Calculated properties

With RPBE, we obtain for diffusion of the interstitial H along the (112̄1) twin boundary in WC-type TaN (remark: not checked against measurements) a segregation energy referenced to the identical defect in bulk TaN (negative values favor segregation) of -0.18 eV.